Computed values

We ran DD-PBE0 on HSE06 geometries on the Lu-Sn pair (Lu_Hf–Sn_Hf) in monoclinic hafnium dioxide (charge +1, spin 1, about C1 symmetry, nucleus: O with 1 Sn at 2.01 Å, 1 Hf at 2.10 Å, 1 O at 2.26 Å and 1 Lu at 2.38 Å, 2.98 Å from the atom with the most spin) and found that its ¹⁷O hyperfine coupling (A_xx + A_yy + A_zz)/3 is -18.8 MHz, its ¹⁷O dipolar hyperfine coupling T (A∥ = a_iso + 2T) is -28.0 MHz, its nuclear quadrupole coupling constant of ¹⁷O is 6.41 MHz and its site spin magnetisation (Voronoi-cell integration) is 0.356 electrons. When interstitial Ta in alpha-Al2O3 [R-3c] (charge -1, spin 1, about C1 symmetry, nucleus: O with 4 Al at 1.78 to 1.90 Å, part of the defect, 2.94 Å from the atom with the most spin) is calculated with PBEsol on HSE06 geometries (remark: this charge is never the stable one; the ground state is unsure), the ¹⁷O hyperfine coupling (A_xx + A_yy + A_zz)/3 is -10.4 MHz, the ¹⁷O dipolar hyperfine coupling T (A∥ = a_iso + 2T) is -2.85 MHz, the nuclear quadrupole coupling constant of ¹⁷O is -1.85 MHz and the site spin magnetisation (Voronoi-cell integration) is 0.053 electrons.